First-principles data

r2SCAN meta-GGA run on SrCuAuP (space group P4/nmm) finished: Sr 4d partial density of states at the Fermi level per eV per Sr atom = 0.21, Cu 3d partial density of states at the Fermi level per eV per Cu atom = 0.30, Au 5d partial density of states at the Fermi level per eV per Au atom = 0.047, P 3p partial density of states at the Fermi level per eV per P atom = 0.66